Calculated properties

| Formula | Space group | System | Theory | Result |
|---|---|---|---|---|
| HfZrO4 | Cmmm | +3% uniaxial strain along [100] | PBEsol | lowest optical phonon frequency at Γ (imaginary shown as negative) 107.5 1/cm; ⟨ε∞⟩ 4.917; directionally averaged long-wavelength refractive index 2.217 |
| Hg₆SSe₅ | P3m1 | - | AM05 | lowest optical phonon frequency at Γ (imaginary shown as negative) 20.31 1/cm |
| rock-salt titanium(IV) carbide | - | -1% axial strain in the [001] direction | PBE | lowest optical phonon frequency at Γ (imaginary shown as negative) 511.0 1/cm |
| In2GaAl3N6 | P31m | - | MACE-MPA-0+D3(BJ) (machine-learned potential) | lowest optical phonon frequency at Γ (imaginary shown as negative) 134.3 1/cm |